Computed values

We ran PBE+D3(BJ) on a neutral vacant W site (site 1 of 2) in W<sub>3</sub>TaSe<sub>8</sub> [P-6m2] (36-atom cell) and found that its D(E) averaged from about 0.4 eV below to about 0.4 eV above E<sub>F</sub> is 0.442 states/eV per atom.
We ran DFT-PBE on α-cristobalite SiO<sub>2</sub> [P4<sub>3</sub>2<sub>1</sub>2] (remark: doubtful: it includes the strain energy of another functional's geometry) and found that its heat of formation is -2.8 eV per atom. Experiment gives it a formation enthalpy of -907.8 kJ/mol, or -3.136 eV/atom (alpha cristobalite, 298 K).
We ran HSE06@PBE on the zinc-blende SnC(110) surface (7.1 Å film, hydrogen-capped) and found that its calculated direct gap E<sub>g</sub>,dir is 2.976 eV.
When the ZnGeN<sub>2</sub>(010) surface [P2<sub>1</sub>/c] (12.7 Å film) is calculated with DFT-PBEsol, the mean nearest-neighbor separation is 1.869 Å, the separation of the film's two opposite outermost atomic planes is 11.28 Å and the minimum nearest-neighbour distance is 1.745 Å.
We ran AM05 on SrMg2FeH8 [P-3m1] and found that its calculated band gap is 1.6 eV.
We ran HSEsol on the ordered CdSe<sub>0.5</sub>Te<sub>0.5</sub>(11-20) surface [P3m1] (4.5 Å film) and found that its calculated direct gap E<sub>g</sub>,dir is 2.944 eV.
When a Sc-on-Ti substitution in TiSrO<sub>3</sub> [P4mm] (25% Sc) is calculated with DFT-PBE, the calculated widest gap in the density of states around E<sub>F</sub> is 2.496 eV and the calculated ε(lowest unoccupied) − ε(highest occupied) is 0.000 eV. As measured, undoped TiSrO3 (Pm-3m) has a band gap of 3.2 eV (bulk).
When a sheet of ScBiSb2Te6 [Pm] (1 layer) is calculated with PBE+D3(BJ), the average electron effective mass is 0.26 m₀.
When the Cu<sub>4</sub>Pt(001) surface [Immm] (13.0 Å film) is calculated with DFT (r2SCAN), the γ<sub>surf</sub> is 2.0 J/m^2.
When the AlAg(100) surface [P2/m] (8.6 Å film) is calculated with DFT-PBE, the mean nearest-neighbor separation is 2.678 Å, the separation of the film's two opposite outermost atomic planes is 6.987 Å and the minimum nearest-neighbour distance is 2.636 Å.
We ran DFT (r2SCAN) on Sb substituting for Sn (site 1 of 2) in MgZnSn4O10 [Amm2] (1 in 12) (remark: doubtful: it includes the strain energy of another functional's geometry) and found that its ΔE<sub>sub</sub> is 1.8 eV.
We ran LDA+U on ZnCo<sub>3</sub>F<sub>8</sub> [P2/m] and found that its net magnetic moment μ is 0.8 μB per atom.
When a neutral Sr self-interstitial in Al<sub>2</sub>SrSi<sub>2</sub> [P-3m1] (45-atom cell, from the pure elements) is calculated with PET-OMAD-S (machine-learned potential), the formation energy is 1.0 eV.
We ran RPBE on a neutral vacant O site (site 8 of 9) in YLaO<sub>3</sub> [P3m1] (45-atom cell) and found that its calculated widest gap in the density of states around E<sub>F</sub> is 2.966 eV and its calculated ε(lowest unoccupied) − ε(highest occupied) is 0.532 eV.
We ran DFT-PBEsol on the NiCoIrSi<sub>6</sub>(11-20) surface [P3m1] (3.9 Å film) and found that its mean nearest-neighbor separation is 2.292 Å, its separation of the film's two opposite outermost atomic planes is 2.073 Å and its minimum nearest-neighbour distance is 2.255 Å.
We ran DFT-PBEsol on rock-salt PbSe [Fm-3m] and found that its unit-cell edge length a is 6.097 Å, its calculated density is 8.385 g/cm³, its mean nearest-neighbor separation is 3.049 Å and its average distance between Pb and its 6 nearest neighbours is 3.049 Å. When PbSe (Fm-3m) is measured, a = 6.12 Å (rock-salt, 300 K) and the density is 8.15 g/cm³ (300 K).